{"formula": "RbLiS", "sg": "P4/nmm, No. 129", "xc": "r2SCAN", "static permittivity": 7.9}
{"formula": "MnAlF5", "sg": "C2/c, No. 15", "xc": "r²SCAN+U and HSE06", "static permittivity": 7.2}
{"formula": "InO", "sg": "I4/mmm, No. 139", "xc": "r2SCAN", "static permittivity": 10.2}
{"formula": "Rb2CoSe2", "sg": "Ibam, No. 72", "xc": "r²SCAN+rVV10 and HSE06", "static permittivity": 6.8}
{"formula": "BaAg2SnS4", "sg": "I222, No. 23", "xc": "r2SCAN", "static permittivity": 12.0}
{"formula": "BaHf(BO3)2", "sg": "R-3c, No. 167", "xc": "r2SCAN", "static permittivity": 11.8}
{"formula": "CaMn(HAsO4)2·2H2O", "sg": "P-1", "xc": "r²SCAN+U+rVV10 and HSE06", "static permittivity": 6.5}
{"formula": "La2SiO5", "sg": "C2/c, No. 15", "xc": "r2SCAN", "static permittivity": 16.4}